DFT results

| Formula | Space group | System | Theory | Result |
|---|---|---|---|---|
| tetragonal ScBiS | P4/nmm, tetragonal | - | PBEsol | energy of formation -1.0 eV/atom |
| GaAsS3Se | P1 | - | PBEsol | mean electronic relative permittivity 7.240; long-wavelength refractive index (mean over directions) 2.691 |
| orthorhombic Sn₂HfSiO₈ | Cmm2, orthorhombic | - | r2SCAN | density 7.167 g/cm³; mean distance to the nearest neighbour 1.905 Å; lattice constant a 6.546 Å; lattice constant b 6.570 Å; lattice constant c 6.164 Å; mean distance from the Hf site to its 6 nearest neighbours 2.067 Å |
| V7Ge | Pm-3 | - | HISS | density of states within about 0.2 eV of the Fermi level 0.480 states/eV per atom |
| orthorhombic NaLiTe | Pnma, orthorhombic | - | PBEsol | energy of formation -1.0 eV/atom |
| trigonal Na₃Nb₂BiO₉ | P3̄m1, trigonal | - | r2SCAN | energy of formation -2.2 eV/atom |
| tetragonal Ti₂WAl | P4/mmm, tetragonal | - | r²SCAN+rVV10 | volume 16 Å³/atom |
| orthorhombic CdHfO₃ (cadmium hafnate) | Cmcm, orthorhombic | - | PBEsol | static permittivity 32 |
| CoCu7 | Fmmm | - | PBEsol | density of states within about 0.4 eV of the Fermi level 0.599 states/eV per atom; shear modulus (Hill average) 64.60 GPa; Young's modulus (Hill average) 172.4 GPa; highest zone-centre vibration of the computed cell 276.8 cm⁻¹; largest spin moment on one atom 1.397 μB; Poisson's ratio (Hill average) 0.334 |
| Cd2Mg2SSe3 | P3m1 | - | LAK | energy of formation -1.2 eV/atom |
| rhombohedral Zr₃Co₄Zn | R3̄m, rhombohedral | - | PBEsol | transverse speed of sound in a polycrystal 2.638 km/s; elastic Debye temperature 361.8 K |
| IrRh | R-3m | - | PBEsol | bulk modulus 345 GPa |
| monoclinic CsKO₂Cl | Cm, monoclinic | same cell size and shape as CsRbO₂Cl | HSE06 | computed band gap 0.0 eV |
| monoclinic Sc₂YGaN₄ | C2/m, monoclinic | same cell size and shape as Sc₂InGaN₄ | r2SCAN | mean distance to the nearest neighbour 2.176 Å; mean distance from the Y site to its 6 nearest neighbours 2.306 Å |
| rhombohedral Nb₃C₂ | R3̄c, rhombohedral | - | r2SCAN | density of states within about 0.2 eV of the Fermi level 0.506 states/eV per atom |
| alpha-lithium iodate | - | at 2.5 GPa | LDA | computed smallest direct gap 2.814 eV |